{"formula": "SmS", "sg": "Fm-3m", "experimental value": "formation enthalpy = -431 kJ/mol, or -2.234 eV/atom (cubic, 298 K)", "xc": "MACE-MPA-0 (machine-learned potential)", "formation energy [eV/atom]": -2.04}
{"formula": "Ag2CoBi", "sg": "Fm-3m", "xc": "MACE-MPA-0 (machine-learned potential)", "formation energy [eV/atom]": 0.50}